formula & space group & system & method & remark & result & experiment \\
\hline
Th2NAsO & P3m1, #156 & - & LAK & - & computed energy band gap 1.4 eV & - \\
CsRbLi2I4 & Imm2, #44 & +2% equibiaxial strain in (100) & DSH & - & computed energy band gap 6.4 eV & - \\
Ag4TiS4 & I-42m & - & PET-OMat-S (machine-learned potential) & - & elastic stiffness constant C44 11.34 GPa; highest phonon frequency at q = 0 for the cell used in the calculation 363.5 cm^-1; Poisson's ratio (Hill) 0.342; polycrystalline longitudinal elastic wave velocity v_l 3.618 km s⁻¹; transverse sound velocity v_t of the polycrystalline aggregate 1.775 km s⁻¹; Debye temperature from elastic constants 210.1 K & - \\
Na2ZnSiS2Se2 & Fmm2 & - & r2SCAN-L & - & computed E_g (direct) 1.811 eV & - \\
In4Co4BiSb3 & P-43m & +2% uniaxial strain along [110] & DFT (r2SCAN) & - & density of states within about 0.4 eV of the Fermi energy 0.751 states/eV per atom; ΔE vs. the undeformed cell 2.409 meV/atom; stress along the uniaxial loading direction (positive for tension) 1.960 GPa & - \\
LaPtSn3 & I4mm, #107 & - & PET-OMAD-S (machine-learned potential) & without LO-TO splitting & top zone-centre optical mode 199 cm^-1 & - \\
NiCu3In2 & P-3m1, #164 & +2.4% equibiaxial strain in (10-10) & BLYP & doubtful & ΔE vs. the undeformed cell 3.968 meV/atom & - \\
TaCoSi & Cmcm, #63 & - & DFT (PBEsol) & without LO-TO splitting & top zone-centre optical mode 484 cm^-1 & - \\
CaRu2GeP & Fmm2 & - & DFT (r2SCAN) & - & ρ_calc 6.779 g/cm3; mean NN distance 2.507 Å; avg. distance from P to its 5 NNs 2.374 Å & - \\
Pd9InSb2 & P-3m1, #164 & shear strain of +4.5% between the [0001] and [1-100] directions & hybrid DFT (HSE06) & - & density of states within about 0.4 eV of the Fermi energy 0.260 states/eV per atom; ΔE vs. the undeformed cell 4.842 meV/atom; τ_shear 2.043 GPa & - \\
Cs2CaTeS & Ima2, #46 & - & OFR2 & - & CBM effective mass 0.34 m_e & - \\
zinc-blende ZnS & F-43m, #216 & shear strain of +6.75% between the [110] and [001] directions & BLYP+D3(BJ) & - & low-frequency dielectric constant 9 & unstrained ZnS (zincblende, F-43m): static permittivity 8.1 \\
awaruite (Ni3Fe) & - & - & PET-OMat-S (machine-learned potential) & - & wavenumber of the lowest-lying optical phonon at the Brillouin zone centre (negative if imaginary) 202.1 cm^-1 & - \\
vacancy-ordered double perovskite Rb2PbCl6 & Fm-3m, #225 & in the Rb2PoCl6 lattice & DFT (r2SCAN) & without LO-TO splitting & top zone-centre optical mode 274 cm^-1 & - \\
Ir2AgZn3 & Cmmm & - & HISS & - & density of states within about 0.2 eV of the Fermi energy 0.126 states/eV per atom & - \\
CaSb2SnO6 & R3, #146 & shear strain of +2.25% between the [1-100] and [0001] directions & r2SCANh & - & computed E_g (direct) 4.296 eV & - \\
LaYSe4 & C2/m, #12 & - & DFT (LDA) & - & computed energy band gap 1.3 eV & - \\
SrEuIr4Ge4 & Cmmm & - & MACE-MPA-0 (machine-learned potential) & - & compression modulus 92 GPa & - \\
MgNb2B6 & P6/mmm, #191 & - & DFT (PBEsol) & - & V/N 9 Å3/atom & - \\
Y2NiZnC & P4/mmm, #123 & - & DFT (r2SCAN) & - & c-axis resistivity–mean free path product 10.47 10⁻¹⁶ Ω m² & - \\
Hf4ZrS5Se5 & P3m1, #156 & - & HSE06+D3(BJ) & doubtful: it includes the strain energy of another functional's geometry & formation energy from the elements -1.7 eV atom⁻¹ & - \\
KO & P63/mmc, #194 & - & RPA@r2SCAN & - & formation energy from the elements -1.2 eV atom⁻¹ & K2O2 (Cmce): formation enthalpy -494.1 kJ/mol (298.15 K) \\
ZnTiO3 & Cmc21 & -1.5% uniaxial strain along [010] & hybrid DFT (HSE06) & - & computed energy band gap 4.1 eV & unstrained ZnTiO3 (R-3): band gap 3.1 eV \\
BaYSe2F & P4/mmm, #123 & biaxially strained by -3% in the (001) plane, cell otherwise fixed & rev-vdW-DF2 & - & ΔE vs. the undeformed cell 25.70 meV/atom; direction-averaged in-plane stress σ_ip (positive for tension) -5.412 GPa & - \\
CsRbHCl & R3m, #160 & +1.6% equibiaxial strain in (0001) & WC & - & ΔE vs. the undeformed cell 0.688 meV/atom; direction-averaged in-plane stress σ_ip (positive for tension) 0.293 GPa & - \\
PbS2 & P63mc & - & HSE06+D3(BJ) & - & V/N 23 Å3/atom & - \\
Mg3HgO4 & Pmmm & - & DFT (LDA) & doubtful: the gap is so narrow that the bands may be crossed or inverted & computed energy band gap 0.1 eV & - \\
Cd4ZnS4Te & I-4m2 & - & Stillinger-Weber (force field) & without LO-TO splitting & top zone-centre optical mode 428 cm^-1 & - \\
W & Im-3m & +1.5% uniaxial strain along [110] & DFT (r2SCAN) & - & ρ_calc 19.08 g/cm3; mean NN distance 2.732 Å; minimum first-shell distance around W 2.732 Å; maximum first-shell W–neighbour separation r_max 2.768 Å; mean transverse strain ε_trans -0.444 % & unstrained W (cubic, Im-3m): density 19.3 g/cm³ \\
HfNbW2C4 & Cmmm, #65 & - & PET-MAD-S 1.6 (machine-learned potential) & - & formation energy from the elements -0.3 eV atom⁻¹ & - \\
Mg2Zn2SSe3 & P3m1 & -1% uniaxial strain along [11-20] & hybrid DFT (HSE06) & - & computed energy band gap 2.7 eV & - \\
MgCdSSe & P4/mmm & - & WC & - & formation energy from the elements -1.0 eV atom⁻¹ & - \\